Simulation summary

Formula	Space group	Method	G_VRH [GPa]	Hill-averaged Young's modulus [GPa]	Elastic stiffness coefficient c11 [GPa]	Elastic stiffness coefficient c12 [GPa]	Elastic stiffness coefficient c44 [GPa]	VRH Poisson's ratio
Cu1 Ni2 S4	Fd-3m	SevenNet-0 (machine-learned potential)	30.70	84.26	138.5	95.66	39.05	0.372